Calculated properties

reaction Ni(Cp)* → Ni(cyclo[CCHCHCHCH])* + H* on Al/Ni-terminated NiAl(110) precovered with 3.2 I per nm², surface cell area 0.94 nm² / optB88-vdW//rev-vdW-DF2 (remark: the same calculation in rev-vdW-DF2 missed its lab check on clean surfaces' barriers; the barrier may be too high, as the path starts above the reactants' lowest state; it binds differently on the clean surface) / ETS(covered) − ETS(clean), both relative to the gas phase: -0.03 eV
surface reaction Rh(acac)3(ads) → Rh(acac)2(ads) + acac(ads) on Rh(111) at an initial O coverage of 5.1 nm⁻², 1.57 nm² cell, acac: acetylacetonate / RPBE//rev-vdW-DF2 (remark: DFT didn't follow the whole path; the clean surface's value is doubtful) / ETS(covered) − ETS(clean), both relative to the gas phase: 1.34 eV
reaction Cu(dmap)2* → Cu(CH3N(CH3)CH2CH(CH2)O)(dmap)* + H* on Al-terminated θ-CuAl2(001) precovered with 1.6 dmap per nm², 1.83 nm² cell, dmap: 1-dimethylamino-2-propoxide / r2SCAN+rVV10//rev-vdW-DF2 (remark: the same calculation in rev-vdW-DF2 missed its lab check on clean surfaces' barriers; the surface itself rearranges; the layer rearranges into a higher form than its reference, and a lower one may exist; a lower path, on which other bonds change too, may exist; it binds differently on the clean surface) / ETS(covered) − ETS(clean), both relative to the gas phase: 2.08 eV
MoSi₂(112) surface reaction MoF₆* → MoF₅* + F* (tetragonal structure, Si-terminated slab, 9.7 at./nm² of preadsorbed F), surface cell area 1.24 nm² / r2SCAN+rVV10//rev-vdW-DF2 (remark: the same calculation in rev-vdW-DF2 missed its lab check on clean surfaces' barriers; the barrier may be too high, as the path starts above the reactants' lowest state; the surface itself rearranges; the layer rearranges into a higher form than its reference, and a lower one may exist; may include a further rebuilding of the surface; the clean surface's value is doubtful) / ETS(covered) − ETS(clean), both relative to the gas phase: 1.83 eV
the reaction Al(CH3)3* → Al(CH3)2* + CH3* on Al-terminated RuAl(100) precovered with 2.5 acac per nm², 1.61 nm² cell, acac: acetylacetonate / optB88-vdW//rev-vdW-DF2 (remark: the same calculation in rev-vdW-DF2 missed its lab check on clean surfaces' barriers; it binds differently on the clean surface; the clean surface's cell may differ in width) / ETS(covered) − ETS(clean), both relative to the gas phase: 0.42 eV
reaction Ir(EtCp)(chd)* → Ir(cyclo[C(CHCH3)CHCHCHCH])(chd)* + H* on Ir(111) precovered with 5.0 O per nm², 1.61 nm² cell, chd: 1,3-cyclohexadiene / rev-vdW-DF2 (remark: this method missed its lab check on clean surfaces' barriers) / ETS(covered) − ETS(clean), both relative to the gas phase: 0.01 eV
MoO₂F₂* → MoO₂F* + F* on Mo(110) already carrying 23.2 × 10¹⁴ B adatoms/cm², surface cell area 1.12 nm² / r2SCAN+rVV10//rev-vdW-DF2 (remark: the same calculation in rev-vdW-DF2 missed its lab check on clean surfaces' barriers; it binds differently on the clean surface) / ETS(covered) − ETS(clean), both relative to the gas phase: 3.88 eV
reaction Ru(tmm)(CO)3* → Ru(tmm)(CO)2* + CO* on Ru(0001) precovered with 5.0 O per nm², 1.59 nm² cell, tmm: trimethylenemethane / rev-vdW-DF2 (remark: this method missed its lab check on clean surfaces' barriers; the clean surface's value is doubtful) / ETS(covered) − ETS(clean), both relative to the gas phase: 0.69 eV